Calculated properties

α-Al$_{2}$O$_{3}$, complex formed by a substitutional Ca impurity at the Al site and a substitutional Zn impurity at the Al site ($\mathrm{Ca_{Al}}$–$\mathrm{Zn_{Al}}$), charge -1, spin 1/2, about C1 symmetry, nucleus: Al with 6 O at 1.85 to 1.98 Å, 1.85 Å from the atom with the most spin
functional: PBEsol on HSE06 geometries
aluminum-27 nuclear quadrupole coupling eQV_zz/h: -2.53 MHz
spin density integrated over the atom's Voronoi cell: -0.003 electrons

cluster of 4 Nb atoms on pristine, unpassivated wurtzite ZnO(10-10)
functional: r2SCAN+rVV10
remark: this method missed its lab check; reactions weren't searched for, so a lower one may exist
ΔE (surface-bond-breaking vs lowest-energy intact configuration): -3.19 eV

SrZrO$_{3}$ (perovskite, 8 f.u. cell, 1 Mg in place of Zr, 2 La in place of Sr), minimum-energy configuration among those sampled, fully optimized, P1 symmetry, a ≤ b ≤ c in pseudocubic notation
functional: r2SCAN+rVV10
remark: not checked against measurements; the cell is polar, so this may be a frozen ferroelectric's response; includes local shifts around the defects
ionic polarisation using formal charges: 3.9 μC/cm2

C at the Σ3 (111)[1-10] symmetric tilt grain boundary (coherent twin) in fcc Ir, interstitial, 3.12 solute atoms per nm²
functional: r2SCAN + Landauer transport
remark: this method missed its lab check on pure metals' clean boundaries; the solute hardly binds there; the solute's site lies off the boundary plane; may not be converged
RA_doped − RA_clean: 0.0947 fΩ m²
specific resistance: 0.193 fΩ m²
average reflection probability R: 26.7 %
Landauer conductance divided by cross-sectional area: 1.388 ×10¹⁵ S/m²

amorphous ternary oxide containing indium and gallium in a mole ratio of 1 to 5, O atom (bonded to 3 Ga; 2.78 Å from the defect) at an O vacancy (charge 0; the missing O was bonded to 1 In and 2 Ga; nearest metals Ga at 1.4 Å, In at 1.7 Å, Ga at 2.6 Å, Ga at 3.5 Å and Ga at 3.5 Å)
functional: DFT (r2SCAN)
remark: such values missed their lab check; a learned potential made the glass; includes a lasting rearrangement of the glass
oxygen-17 quadrupolar coupling C_Q: 4.68 MHz
electric field gradient asymmetry parameter: 0.74

aqueous cleavage of the Si-B bond of SiF3-BH3⁻ (a cluster model of boron-doped silicon) by F⁻, 3 additional explicit H₂O, etchant at 1 mol L⁻¹, associative reaction path
functional: r2SCAN-D4/SMD//B3LYP-D4
remark: this method missed its lab check; continuum solvation is poor at so high a charge
overall free-energy barrier ΔG‡ (25 °C, largest climb from the reactants or any earlier minimum): 117.4 kJ mol⁻¹
log₁₀(k$_{TST}$/s⁻¹) per bond (25 °C, [etchant] = 1 M): -7.8

TiSi2 in Cmcm, free-standing 2.93 nm thick (010) film, 21 atomic layers, both faces Si-terminated and cut 1.99 Å above the next Ti layer
functional: RPBE on rescaled r2SCAN geometries
remark: this method missed its lab check on elements' work functions
work function: 5.04 eV

the gas-phase dissociation Hf(NiPr2)(OMe)3⁺ → Hf(OMe)3 + NiPr2⁺ (rearranged)
functional: ωB97M-V//ωB97X-D3(BJ)
remark: not checked against measurements
ΔE$_{diss}$(0 K): 1.73 eV

perovskite SrHfO$_{3}$ with 1 La and 1 K for Sr per 8 formula units, lowest in energy of the configurations tested, no applied stress, space group Pm, referred to pseudocubic axes a ≤ b ≤ c
functional: DFT (LDA)
remark: not checked against measurements
a-axis lattice constant: 4.034 angstrom
b lattice parameter: 4.035 angstrom
c: 4.047 angstrom
volume per f.u.: 65.86 Å^3
average bond angle at anions shared by neighboring octahedra: 156.0 °
largest departure of a unit-cell angle from 90°: 0.4 °

AlAs in F-43m, no. 216, primary As recoil, primary knock-on atom with 4 bonds to Al, initial kinetic energy 17.2 eV, directed along [0.75 0.4 1], 54° from head-on with a bonded neighbor, aimed 1.4 Å wide of the As atom 3.8 Å ahead, one 144-atom simulation at 0 K
functional: HSE06 on r2SCAN geometries
remark: not checked against measurements
E$_{stored}$ (relaxed defect configuration): 7.79 eV

oxygen vacancy with 2 nearby Hf replaced by 2 Y, near the interface of monoclinic HfO$_{2}$(001) with amorphous SiO$_{2}$, d = 0.2 Å from interface 1 into m-HfO$_{2}$
functional: hybrid DFT (HSE06)
remark: one site in one model
total spin magnetic moment (q = -1): 1 Bohr magnetons
largest Hirshfeld atomic magnetic moment, on Si, in charge state -1: 0.54 Bohr magnetons

SiF-Si bond at a vertex of a ten-atom silicon cage with H caps, as on Si(111), under aqueous H$_{2}$O$_{2}$/HCl oxidation, stepwise oxidation mechanism, with 3 additional explicit waters, etchant as a preformed complex at 1 M
functional: r2SCAN-D4/SMD//B3LYP-D4
remark: this method missed its lab check; in ωB97M-V/SMD it lies below a neighboring minimum, so is no barrier from that side
ΔG‡(TS1) vs. separated reactants (Si–O formation + H transfer, 25 °C): 78.3 kJ mol⁻¹

reaction Rh(hfac)(CO)2* → Rh(CF3C(O)CC(CF3)O)(CO)2* + H* on Rh(111) precovered with 7.6 H per nm², 1.57 nm² cell, hfac: hexafluoroacetylacetonate
functional: RPBE//rev-vdW-DF2
forward barrier E$_{a}$,fwd, referenced to the adsorbed reactant: 1.30 eV
transition-state energy referenced to the vapor-phase reactant: 1.31 eV
transition-state energy relative to that on the clean surface, both referenced to the gas phase: 0.44 eV

overlayer of CH$_{3}$CH(CH$_{2}$)CH$_{3}$ on Al-terminated NiAl(100), periodic surface cell of 1.0 square nanometres
functional: r2SCAN+rVV10//rev-vdW-DF2
remark: not checked against measurements
ΔE$_{f}$ per adsorbate at 1.0 nm^-2 vs. CH$_{4}$(g) and H$_{2}$(g), mean: 1.72 eV
ΔE$_{f}$ per adsorbate at 2.0 nm^-2 vs. CH$_{4}$(g) and H$_{2}$(g), mean: 1.74 eV
ΔE$_{f}$ per adsorbate at 3.0 nm^-2 vs. CH$_{4}$(g) and H$_{2}$(g), mean: 1.73 eV
ΔE$_{f}$ per adsorbate at 4.0 nm^-2 vs. CH$_{4}$(g) and H$_{2}$(g), mean: 1.75 eV
ΔE$_{f}$ per adsorbate at 5.0 nm^-2 vs. CH$_{4}$(g) and H$_{2}$(g), mean: 2.10 eV

monoclinic HfO$_{2}$, complex formed by a substitutional N impurity at the O site and a substitutional Sr impurity at the Hf site ($\mathrm{N_{O}}$–$\mathrm{Sr_{Hf}}$), charge +2, spin 1/2, on the O site with 3 Hf at a mean 2.08 Å, about C1 symmetry, nucleus: Hf with 7 O at 2.02 to 2.24 Å and 1 N at 2.56 Å, 2.56 Å from the atom with the most spin
functional: DD-PBE0 on HSE06 geometries
remark: the isotropic part lacks core polarization
isotropic component of the ¹⁷⁷Hf hyperfine tensor: 14.2 MHz
dipolar ¹⁷⁷Hf hyperfine coupling constant T (A∥ = a$_{iso}$ + 2T): 0.93 MHz

zircon-type ZrSiO$_{4}$, H at an interstitial site ($\mathrm{H_{i}}$), charge 0, spin 1/2, about C1 symmetry, nucleus: O with 1 Si at 1.61 Å and 2 Zr at 2.19 Å, 2.19 Å from the atom with the most spin
functional: r2SCAN on HSE06 geometries
remark: this charge is never the stable one; the sign means little, as η is near 1
¹⁷O NQCC: -2.50 MHz

a-InGaZnO$_{4}$ (6.9 OH/nm²), band of the O-H stretch of hydrogen-bonded OH bonded to Ga and In (the lower in wavenumber of 2 such; one mode per cell) at the reacting site after the step O-H* + WF6 → O-WF5* + HF, slab model with a cell area of 1.2 nm²
functional: r2SCAN+rVV10
remark: such values missed their lab check in r2SCAN+rVV10; one small patch, and a learned potential made the glass; the product may have lower forms; rough for a hydrogen-bonded group
anharmonicity-corrected wavenumber (Morse model): 2984 cm^-1

PtAl2 in Fm-3m, free-standing 0.58 nm diameter [100] nanowire, 9 atoms per repeat, as Al6Pt3
functional: DFT (r2SCAN)
broadened density of states at the Fermi level (E$_{F}$ in the band gap): 0.0007 states/(eV atom)

reaction Ru(Me-amd)2(CO)2* → Ru(Me-amd)(CO)2* + Me-amd* on Ru(10-15) precovered with 10.6 B per nm², 1.69 nm² cell, Me-amd: N,N'-dimethylacetamidinate
functional: rev-vdW-DF2
remark: this method missed its lab check on clean surfaces' barriers; the surface itself rearranges; the search may have missed a lower arrangement of the layer; only an estimate, as no saddle converged
transition-state energy referenced to the vapor-phase reactant: -3.14 eV

Ge(110) terminated with 1 ML H (one per top Ge atom) and carrying an extra 1.5 H/nm², in-plane supercell area: 1.36 nm2
functional: r2SCAN+rVV10
remark: a rebuilt layer, which a real surface needn't reach; from a provisional projection
average ICOHP of the H-Ge bonds for added H coordinated to 1 Ge: -6.07 eV
mean ICOBI per H–Ge bond, added H with 1 Ge neighbours: 0.92

(100) LiF surface, ligand transfer F* + Al(C2H5)3 → C2H5* + AlF(C2H5)2, which hands C2H5 to a top Li atom (originally bonded to 5 F), in-plane supercell area: 1.18 nm2
functional: r2SCAN+rVV10
zero-point correction to the adsorption energy before reaction: 0.01 eV
ΔZPE of reaction (separated reactants → separated products): -0.02 eV

intermediate species in the gas-phase formation of Mo(SiBrF$_{2}$)Br$_{3}$ from MoBr$_{4}$ and SiF$_{2}$ via insertion, spin multiplicity 3, containing both old and new bonds
functional: ωB97X-D3(BJ)
entropy minus the summed entropies of the isolated reactants, all at 1 bar and 298 K: -150.2 J/(mol K)
sum of Hirshfeld atomic charges Σq over the fragment from reactant 1: -0.01 e
excess of spin-up over spin-down electrons on the first reactant's atoms: 1.92

R3m InGaZnO$_{4}$ with 11.1% of the In atoms replaced by Re (1.4×10²¹ cm⁻³), non-SOC calculation, crystal with distinct Ga and Zn layers, ordered array of charge-neutral dopants, undoped lattice constants from r2SCAN
functional: HSE06 on r2SCAN geometries
remark: not checked against measurements; unreliable, as the coarse k-mesh may polarize the carriers falsely
E$_{v}$(minority spin) − E$_{v}$(majority spin): 0.009 eV
difference in conduction band edge energy between spin channels (minority minus majority): 0.008 eV

N-decorated O vacancy near the interface of amorphous Al$_{2}$O$_{3}$ on amorphous InGaZnO$_{4}$, within non-crystalline InGaZnO$_{4}$, 6.6 Å from interface no. 2
functional: hybrid DFT (HSE06)
remark: one site in one model; the glass itself may hold the carrier; the defect moves or rebonds away from this site; includes a wider rearrangement of the stack; an unsure charge correction; this method missed its lab check
+5/-1 CTL referenced to the VBM of amorphous InGaZnO$_{4}$: 2.03 eV

F at the Σ9 (114)[1-10] symmetric tilt grain boundary in fcc Cu, substitutional at Cu site, 0.92 solute atoms/nm²
functional: DFT (r2SCAN)
remark: a lower structure may exist
shortest F–Cu interatomic distance: 2.29 angstrom
Bader-analysis charge state of the fluorine solute (negative = electrons gained): -0.76 e
Δδ$_{n}$ (normal expansion, relative to clean GB): 0.00 angstrom

reaction 3/2 [RhCl3]2(g) + 7/2 Si2H6(g) → Rh3Si4(s) + 3 SiHCl3(g) + 9 H2(g)
functional: r2SCAN+rVV10//rev-vdW-DF2
remark: this method missed its lab check, putting depositions too far uphill
E$_{elec}$(products) − E$_{elec}$(reactants): -18.81 eV
Gibbs free energy change at 200 °C for gaseous reactants and products each at 1 bar: -22.10 eV
Gibbs free energy change at 300 °C for gaseous reactants and products each at 1 bar: -22.71 eV
Gibbs free energy change at 400 °C for gaseous reactants and products each at 1 bar: -23.33 eV

CdTe (F-43m) with Br on 3.12% of the Te sites (4.5×10²⁰ cm⁻³), periodic array of neutral dopants, at the undoped r2SCAN+rVV10 lattice, no spin-orbit coupling
functional: TASK on r2SCAN geometries
remark: the same calculation in HSE06 missed its lab check
increase in the optical gap ΔE$_{g}$,opt (undoped host, rigid bands, equal electron density): 0.989 eV
rigid-band electron optical effective mass of the undoped host at equal carrier density: 0.396 m0
unscreened plasma energy E$_{p}$ for an equal density of conduction electrons in the frozen band structure of the undoped crystal: 1.25 eV

uncovered (110) surface of TiO$_{2}$ with the rutile structure, ordered monolayer of the thiol C11H24S (R-SH → RS* + H*, R = undecyl, H* on a surface anion), 1-molecule cell, 2.61 molecules/nm²
functional: r2SCAN+rVV10 on rev-vdW-DF2 geometries
remark: not checked against measurements; sensitive to the slab's thickness
average reaction energy per adsorbate (uncoated surface and gas as reference, negative = favourable): -1.82 eV

AlN, complex formed by a substitutional B impurity at the Al site and H at an interstitial site ($\mathrm{B_{Al}}$–$\mathrm{H_{i}}$), spin magnetic moments of 0 and 1 μB in charge states +1 and 0, respectively
functional: HISS
remark: one charge is never the lowest (negative U); such values missed their lab check
PL FWHM (0 K, electron capture, initial charge +1): 0.52 eV
luminescence band width at 0 K for capture of a hole by the defect with charge 0: 0.86 eV

HfO$_{2}$ (polar orthorhombic Pca2₁) doped with Y on 12.5% of the cation sublattice and charge-balanced by vacancies on 3.12% of O sites, (111) thin film, in-plane biaxial strain +2%, one Hf$_{28}$Y$_{4}$O$_{62}$ quasirandom supercell, homogeneous ferroelectric switching along the Pbcm path in which O²⁻ penetrates the cation planes
functional: DFT (LDA)
remark: the same calculation in r2SCAN+rVV10 missed its lab check; real films switch at far lower fields
ideal coercive field from the steepest point of the switching energy profile, forward: 25.0 MV/cm
ideal coercive field from the steepest point of the switching energy profile, backward: 30.5 MV/cm

Ge dangling bond with mixed back-bonding (two Si, one Ge) near SiO$_{2}$-covered relaxed Si$_{0.75}$Ge$_{0.25}$(001), 0.9 Å into the Si0.75Ge0.25 from interface 1, total charge 0, reaction: Ge• + HF → Ge-F + H
functional: HISS
remark: one path at one site in one model; the released atom ends up bonded, not free; the products have a lower arrangement; not checked against measurements
final-state energy relative to the isolated neutral dangling bond and gas-phase HF: 0.51 eV

NiSi$_{2}$ in Fm-3m, no. 225, fluorite phase, (001)[100] shear deformation with the remaining strain components free to relax
functional: DFT-PBEsol
shear stress (true) at 19.2% applied shear strain: 9.30 GPa
shear stress (true) at 20.1% applied shear strain: 9.22 GPa
shear stress (true) at 21% applied shear strain: 9.24 GPa
shear stress (true) at 24.5% applied shear strain: 9.51 GPa
shear stress (true) at 26.2% applied shear strain: 9.25 GPa
shear stress (true) at 28% applied shear strain: 9.03 GPa